{"compound": "KAg", "space_group": "R-3m", "method": "r2SCAN", "density [g/cm³]": 2.87, "energy above competing phases [meV/atom]": 46, "cohesive energy [eV/atom]": 1.81, "states at Fermi level [per eV per atom]": 0.32}
{"compound": "tetragonal Pt2Cd", "space_group": "I41/amd, tetragonal", "method": "r2SCAN", "theoretical band gap [eV]": 0.00}